When the Ag-Pt compound AgPt (space group P4/mmm, tetragonal) (periodic 1/1 multilayer) is calculated with PBEsol, the directionally averaged bare plasma frequency is 6.916 eV, the ab-plane unscreened plasma frequency is 7.644 eV, the c-axis unscreened plasma energy is 5.161 eV, the directionally averaged resistivity–mean free path product is 8.242 10⁻¹⁶ Ω m², the basal-plane ρλ is 6.686 10⁻¹⁶ Ω m² and the ρλ product along [001] is 15.42 10⁻¹⁶ Ω m².